Computed values

crystal	space group	experiment	functional	result
SrMgF4	P21	-	BEEF-vdW	unit-cell parameter a 7.745 angstrom; b lattice parameter 17.238 angstrom; unit-cell parameter c 7.959 angstrom; β 104.84 deg
ScAu2	I4/mmm	a = 3.508, c = 8.725 Å (MoSi2 type)	HSEsol	unit-cell parameter a 3.493 angstrom; unit-cell parameter c 8.738 angstrom